First-principles data

Formula & System & Method & Remark & Incremental reaction energy per molecule from 0 to 0.8 molecules per nm² [eV] \\
\hline
a-HfO$_{2}$ slab with 6.7 surface OH per nm² & inhibitor layer of p-toluidine (bound by toluidine + OH* → C7H8N* + H2O), 1.19 nm² cell & rev-vdW-DF2//r²SCAN+rVV10 & r2SCAN+rVV10 missed its lab check on layers' densities and losses; one patch of a glass that a learned potential made & 0.32 \\